Simulation summary

- HfV2C2 in R-3m, #166: MACE-MPA-0 (machine-learned potential) lowest optical phonon at the zone centre (negative if imaginary) 150.2 cm⁻¹
- MgAg4As2 in R-3m, #166: PET-OMat-S (machine-learned potential) lowest optical phonon at the zone centre (negative if imaginary) 48.03 cm⁻¹
- Ni8Sn3 in C2/m, #12: SevenNet-0 (machine-learned potential) lowest optical phonon at the zone centre (negative if imaginary) 56.92 cm⁻¹
- Sc2SbS in R-3m, #166: DFT (LDA) lowest optical phonon at the zone centre (negative if imaginary) 171.8 cm⁻¹
- HfMnAuRh in F-43m, #216: DFT-PBEsol lowest optical phonon at the zone centre (negative if imaginary) 86.31 cm⁻¹
- Na2InGaSe4 in I-4, #82: DFT-PBEsol lowest optical phonon at the zone centre (negative if imaginary) 47.53 cm⁻¹, mean electronic relative permittivity 5.543, long-wavelength refractive index (mean over directions) 2.354
- MgPd5Ag2 in I4/mmm, #139: DFT-HSE06 lowest optical phonon at the zone centre (negative if imaginary) 85.79 cm⁻¹
- Sr4MgS5 in I4/mmm, #139: DFT-PBEsol lowest optical phonon at the zone centre (negative if imaginary) -128.9 cm⁻¹, mean electronic relative permittivity 5.111, long-wavelength refractive index (mean over directions) 2.261, birefringence (extraordinary less ordinary index) -0.001
- SrPb2Te3 in P-3m1, #164: DFT-PBEsol lowest optical phonon at the zone centre (negative if imaginary) 46.19 cm⁻¹
- MnFe2Pt in I-4m2, #119: DFT (LDA) (remark: not the ground state; doubtful) lowest optical phonon at the zone centre (negative if imaginary) 142.8 cm⁻¹
- Sr2IrInO6 in C2/m, #12: MACE-MPA-0 (machine-learned potential) lowest optical phonon at the zone centre (negative if imaginary) 74.46 cm⁻¹
- CuAgMgSiSe2Te2 in C2, #5: PET-OMat-S (machine-learned potential) lowest optical phonon at the zone centre (negative if imaginary) 37.54 cm⁻¹
- CuAuSn6 in R-3: SevenNet-0 (machine-learned potential) lowest optical phonon at the zone centre (negative if imaginary) 39.33 cm⁻¹
- C6H10O3 in P32, at 8 GPa: rVV10 lowest optical phonon at the zone centre (negative if imaginary) 61.17 cm⁻¹
- Ta5C3P2 in R-3m, #166: PET-OMAD-S (machine-learned potential) lowest optical phonon at the zone centre (negative if imaginary) 76.92 cm⁻¹
- Y3RuGa3Ge2 in P-62m, #189: PET-MAD-S 1.6 (machine-learned potential) lowest optical phonon at the zone centre (negative if imaginary) 111.1 cm⁻¹